Calculated properties

formula	case	method	remark	initial-state O 1s core-level shift (CLS) from the mean O binding energy in the defect-free film [eV]	initial-state O 1s core-level shift (CLS) from the same atom's binding energy in the pristine structure [eV]
amorphous InGaZnO4 (cooled at 270 K/ps)	O atom (bonded to 3 In and 1 Ga; 3.49 Å from the defect) at an O vacancy holding one H (charge -1; as H on metal; the missing O was bonded to 1 In, 1 Ga and 1 Zn; nearest metals Zn at 1.6 Å, In at 2.0 Å, Ga at 2.5 Å, Zn at 3.1 Å and Zn at 3.5 Å)	r2SCAN meta-GGA	not checked against measurements; a learned potential made the glass; it may ionize in a larger cell; metals trap two of the electrons, and in HSE06 such forms are almost never as stable as charge +1; includes a lasting rearrangement of the glass; without the cell's charged background, about 0.2 eV higher per unit of positive charge; with the core hole its sign may differ	0.04	0.13